DFT results

CuNbPd₄ (C2/m) / DFT (r2SCAN) / magnitude of the Cu quadrupole coupling constant: 23.5 MHz / Cu NQR frequency ν_NQR (highest line): 11.8 MHz
As₄CaPd₃Sr₂ (P-4m2) / DFT (r2SCAN) / magnitude of the Ca quadrupole coupling constant: 0.182 MHz / Ca NQR frequency ν_NQR (highest line): 0.039 MHz